{"compound": "Mg2CrMoO8", "space_group": "Amm2", "system": "under uniaxial strain of -0.75% in the [100] direction", "method": "DFT (PBEsol)", "computed smallest direct gap [eV]": 2.592}
{"compound": "BaSi6N8", "space_group": "Imm2", "system": "+1% (100) biaxial strain, out-of-plane dimension fixed", "method": "DFT (r2SCAN)", "computed smallest direct gap [eV]": 4.116}